Calculated properties

With TM, we obtain for Ba2Cu6In in P-3m1 a calculated band gap of 0.00 eV.
Calculations on Hf3ZrO2 in C2/m with HSEsol yield a calculated band gap of 0.00 eV.
Calculations on CaRh3Ge2 in P6/mmm (uniaxial strain ε = -3% along [0001]) with rSCAN (remark: doubtful: the k-mesh, or the interpolation on it, may be too coarse) yield a density of states N(E) averaged over approximately EF ± 0.2 eV of 0.300 states/eV per atom.
With PBEsol, we obtain for LiHTe in Pmc21 a largest Li–ligand distance in the first coordination shell of 2.803 Å.
Calculations on HfZrTiNi4As3P in Pm (-2% biaxial strain in the (001) plane) with PBEsol yield an E(ε) − E(0) of 11.05 meV atom⁻¹ and a mean biaxial stress (tension positive) of -5.891 GPa.
Calculations on MnCo2Tl3 in P4/mmm with MACE-MPA-0 (machine-learned potential) (remark: without LO-TO splitting) yield a maximum zone-center phonon frequency (no LO-TO splitting) of 145 cm-1.
With r2SCAN-L, we obtain for TaTi3C2Ge2 in Pmm2 an atomic volume of 14.3 Å³/atom.
With PBEsol, we obtain for Cu2CdSnSe4 in Pmm2 a lattice parameter a of 4.134 Å, a length of lattice vector b of 8.204 Å, a lattice constant c of 5.700 Å, a crystal density of 5.790 g cm⁻³ and an average nearest-neighbor distance ⟨dNN⟩ of 2.437 Å. Experiment gives Cu2CdSnSe4 (tetragonal, I-42m) a density of 5.76 g/cm³ (experimental).
With PBEsol, we obtain for VGe2 in Fddd a density of states N(E) averaged over approximately EF ± 0.2 eV of 0.738 states/eV per atom, a G_Hill of 87.21 GPa, an aggregate Young's modulus Y (VRH) of 218.0 GPa, a ν (Hill average) of 0.250, a polycrystalline longitudinal sound velocity of 5.876 km/s and a transverse acoustic velocity vT in polycrystalline form of 3.394 km/s.
Calculations on Pd8CuAuIn6 in I4/mmm (-1% uniaxial strain along [100]) with PBEsol yield a density of states N(E) averaged over approximately EF ± 0.4 eV of 0.344 states/eV per atom, an E(ε) − E(0) of 0.364 meV atom⁻¹ and a stress along the uniaxial loading direction (positive for tension) of -0.775 GPa.
With LDA, we obtain for HfVW2N2 in Amm2 (remark: doubtful: it includes the strain energy of another functional's geometry) an E_f of -0.96 eV/atom.
Calculations on Hf3VS8 in R-3m with rev-vdW-DF2 yield a lattice parameter a of 7.064 Å, a lattice constant c of 17.80 Å, a crystal density of 5.457 g cm⁻³ and an average nearest-neighbor distance ⟨dNN⟩ of 2.462 Å.